{"compound": "MgZrI4", "space_group": "P3m1", "method": "r²SCAN", "crystal density [g/cm^3]": 5.05, "energy relative to the most stable decomposition products [meV per atom]": 50, "atomisation energy per atom [eV atom⁻¹]": 3.16}
{"compound": "BaMnSi₂O₆", "space_group": "P2₁, #4", "method": "r2SCAN+U", "magnetic moment [μB per atom]": 0.00}